Computed values

crystal & space group & functional & result \\
\hline
NiGaV$_{3}$Se$_{8}$ (nickel gallium vanadium selenide) & #160 & r2SCAN meta-GGA & largest sphere-integrated spin magnetic moment 1.54 μB \\
intermetallic TaNbFe & #46 & r2SCAN meta-GGA & largest sphere-integrated spin magnetic moment 1.84 μB; ΔE (lowest non-altermagnetic order minus lowest altermagnetic order) -183 meV per magnetic atom \\